First-principles data

Within ωB97M-V//r2SCAN+rVV10 with a CCSD(T) cluster correction, the etch step (*NH)2(*O)SiF + HF(g) + H2O(g) → (*NH)(*O)SiF2···*NH2 + H2O(g) (HF adding across the Si-N back bond, with H2O as the proton's relay; NH in place of two of the site's O neighbours) on hydroxylated (101) surface of α-cristobalite SiO2 with 4.9 single silanol groups nm⁻² (lateral cell area of 1.63 nm²) (remark: r2SCAN+rVV10 missed its lab check on barriers; a better way to the gas may need less) is found to have a maximum energy climb along the path through desorption, from any state to a later one of 1.03 eV. An In atom (with a share of the trapped electrons; neighbours O at 2.09, 2.27, 2.28 and 2.39 Å; nearest metal Zn at 2.77 Å; 1.59 Å from the defect) at an O vacancy (charge 0; the missing O was bonded to 1 In, 1 Ga and 2 Zn; nearest metals In at 1.6 Å, Zn at 1.8 Å, Ga at 2.3 Å, Zn at 2.8 Å and Ga at 3.4 Å) in amorphous InGaZnO4 quenched at 270 K/ps was studied in LAK ΔSCF on r2SCAN geometries (remark: not checked against measurements; a learned potential made the glass), where its In 3d XPS binding energy shift vs. the mean over In atoms in the defect-free film equals -0.32 eV.